Computed values

DD-PBE0 gives substitutional F at the O site in amorphous InGaZnO4 quenched at 3 K/ps (at an O site originally bonded to Ga at 1.89 Å, Ga at 1.89 Å, Ga at 1.92 Å) (remark: a learned potential made the glass; not checked against measurements; one site in one model; one of its charges may have a lower form; includes a lasting rearrangement of the glass) a (+/-) thermodynamic transition level below the conduction band edge of -0.40 eV.
HISS gives O_i defect in amorphous Ga-Zn oxide, cation ratio Ga:Zn = 5:1 (at a site where it rests at charge 0 as a peroxide ion, with O bonded to Ga at 1.98 Å, Zn at 2.02 Å, and O bonded to Ga at 1.89 Å, Zn at 2.06 Å) (remark: a learned potential made the glass; not checked against measurements, and a related check on crystals missed; one site in one model; includes a lasting rearrangement of the glass) a (0/2-) thermodynamic transition level below the conduction band edge of 1.97 eV and a (0/2-) thermodynamic transition level above the valence band edge of 2.46 eV.